crystal & space group & system & method & remark & result \\
\hline
interstitially incorporated Rh in amorphous Sc$_{2}$O$_{3}$ & - & charge state q = 0, lowest-energy site per supercell, averaged over supercells & HSE06 on r2SCAN geometries & not checked against measurements; a learned potential made the glass; the glass settled further in some cells & solution energy relative to a free rhodium atom -2.02 eV \\
RuTi & Pm$\bar{3}$m & Ni$_{Ti}$, element-rich limits at μ$_{i}$ = μ$_{i}$(pure element) or where a vacancy formation energy reaches zero, other compounds neglected & optB86b-vdW on r2SCAN geometries & not checked against measurements & solution energy of Ni under Ru-rich conditions, relative to bulk Ni 0.56 eV; solution energy of Ni under Ti-rich conditions, relative to bulk Ni 2.09 eV \\